Calculated properties

HSE06+D3(BJ) run on Bi5SbS4Te5 [Cm], sheet, 1 layer finished: electron band mass = 0.13 m_e